formula & system & theory & remark & Bader charge on the reacting O in the TS [e] & Bader charge on the reacting Si in the TS [e] & Bader charge on the reacting F in the TS [e] & Bader charge on the reacting H in the TS [e] \\
\hline
α-cristobalite SiO2(101) with 4.9 single silanols per nm² & etch step (*O)SiF2(CH3) + HF(g) → *OH + SiF3(CH3)(g) (HF breaking the last Si-O back bond), 1.63 nm² cell & r²SCAN+rVV10 & charges from the smooth valence density & -1.56 & 3.14 & -0.80 & 0.69 \\